* C dangling bond (backed by three C, a C on a Si site of the top layer) with added O near the interface of SiO2 on the polar faces of 4H-SiC (model 4), 1.1 Å inside 4H-SiC from interface 1, SiO₂/4H-SiC on the (0001) Si face: r²SCAN (remark: one site in one model; a lower structure may be missing; the passivant also bonds to other atoms; the defect moves or rebonds away from this site; the same calculation in HSE06 missed its lab check) +1/0 CTL referenced to the 4H-SiC VBM 0.53 eV
* substitutional Si on the C site near the Al₂O₃/4H-SiC(0001) interface, z = 3.2 Å on the 4H-SiC side of interface 2 (C-face (000-1) 4H-SiC against Al₂O₃), bonded to 4 Si atoms: r²SCAN (remark: one site in one model; one charge is only metastable; the same calculation in HSE06 missed its lab check) +2/+1 CTL referenced to the 4H-SiC VBM -0.22 eV